compound  space group  theory  result
CuMg<sub>3</sub>O<sub>4</sub>  R-3m  r2SCAN meta-GGA  crystal density 4.482 g/cm^3; average nearest-neighbor distance ⟨d<sub>NN</sub>⟩ 2.092 Å; length of lattice vector a 2.975 Å; cell length c 29.07 Å; average nearest-neighbor distance at the 6-coordinate Cu site 2.126 Å
MnCdNi<sub>2</sub>  I4/mmm  DFT (PBEsol)  crystal density 9.068 g/cm^3; average nearest-neighbor distance ⟨d<sub>NN</sub>⟩ 2.596 Å; length of lattice vector a 3.900 Å; cell length c 6.855 Å; average nearest-neighbor distance at the 12-coordinate Ni site 2.650 Å
Zn<sub>3</sub>PbHg<sub>2</sub>S<sub>6</sub>  P1  HSE06 hybrid DFT  crystal density 5.756 g/cm^3; average nearest-neighbor distance ⟨d<sub>NN</sub>⟩ 2.419 Å; length of lattice vector a 6.673 Å; lattice constant b 7.051 Å; cell length c 7.050 Å; average nearest-neighbor distance at the 4-coordinate Pb site 2.827 Å
Ba<sub>3</sub>CaTe<sub>2</sub>Se<sub>2</sub>  Imm2  HSE06 hybrid DFT  crystal density 4.802 g/cm^3; average nearest-neighbor distance ⟨d<sub>NN</sub>⟩ 3.255 Å; length of lattice vector a 9.459 Å; lattice constant b 13.37 Å; cell length c 9.463 Å
Li<sub>2</sub>TlCl<sub>5</sub>  I4mm  HSE06 hybrid DFT  crystal density 2.087 g/cm^3; average nearest-neighbor distance ⟨d<sub>NN</sub>⟩ 2.455 Å; length of lattice vector a 6.971 Å; average nearest-neighbor distance at the 10-coordinate Li site 3.623 Å
W3TaS6Se2  P3m1  rVV10  crystal density 7.636 g/cm^3; average nearest-neighbor distance ⟨d<sub>NN</sub>⟩ 2.478 Å; length of lattice vector a 3.284 Å; cell length c 25.21 Å; average nearest-neighbor distance at the 6-coordinate Ta site 2.535 Å
Nb<sub>2</sub>Ru<sub>7</sub>Co<sub>3</sub>  Pm  DFT (PBEsol)  crystal density 11.23 g/cm^3; average nearest-neighbor distance ⟨d<sub>NN</sub>⟩ 2.570 Å; length of lattice vector a 4.619 Å; lattice constant b 2.695 Å; cell length c 12.71 Å; angle between the a and c axes of the conventional cell 90.11 degrees
Fe<sub>2</sub>AsCl  R3m  DFT (PBEsol)  crystal density 6.181 g/cm^3; average nearest-neighbor distance ⟨d<sub>NN</sub>⟩ 2.277 Å; length of lattice vector a 2.997 Å; cell length c 23.01 Å; average nearest-neighbor distance at the 4-coordinate Cl site 2.312 Å